Computed values

compound, symmetry, case, theory, result
PtRu3, Pm-3m, -, DFT-LDA, electronic density of states near the Fermi level (within about 0.2 eV) 0.965 states/eV per atom; average band velocity magnitude at EF 6.309 10⁵ m/s
Sc4La, "I4/mmm, tetragonal", under uniaxial strain of +1.2% in the [001] direction, AM05, electronic density of states near the Fermi level (within about 0.2 eV) 1.867 states/eV per atom
ZnPt3Ag2, "P4/mmm, tetragonal", -, v2-sregTM, electronic density of states near the Fermi level (within about 0.2 eV) 0.394 states/eV per atom
Hf2WAl3, R-3m, +1.5% uniaxial strain along [0001], HSE, "electronic density of states near the Fermi level (within about 0.2 eV) 0.453 states/eV per atom; strain-induced change in total energy 3.021 meV per atom; uniaxial stress (+ tensile, − compressive) 3.654 GPa"